Computed values

According to HISS, ordered Sn0.8Ge0.2Te (space group I4) has an atomic volume of 31.4 Å3/atom.
According to PBEsol, Cd3Hg3SeTe5 (space group Pmm2) has a lowest zone-center optical phonon frequency (negative if imaginary) of 18.61 cm-1, a directionally averaged lattice thermal conductivity κ_L at 300 K of 1.200 W/m-K and an isotopically pure lattice thermal conductivity κ_pure at 300 K, averaged over x, y and z of 1.204 W/m-K.
According to HSE06, FeRhCoSi (space group F-43m) (remark: without LO-TO splitting) has a highest-frequency Γ mode without LO–TO splitting of 288 cm-1.
According to r²SCAN, PdPtSe2 (space group Pmmm) has an atomic volume of 21.8 Å3/atom.